Calculated properties

crystal	symmetry	case	method	remark	Einstein wavenumber ν̃_E in the stiffest direction with the remaining atoms held fixed [cm-1]	single-atom vibrational frequency along the axis of intermediate stiffness with all other atoms frozen [cm-1]	lowest vibrational wavenumber from the single-atom partial Hessian (all other atoms frozen) [cm-1]
α-quartz SiO2	P3221	C on Si's site next to Sn on Si's site, charge 0, C1 symmetry, atom: the defect's C, with 4 O as neighbours	r2SCAN	the structure may be metastable in r2SCAN	960	947	915
4H-carborundum	-	complex formed by N substituting for C and a N interstitial, 4H polytype, charge 0, Cs symmetry, atom: the other of the defect's two N, with 1 N and 2 Si as neighbours	r2SCAN	-	990	916	340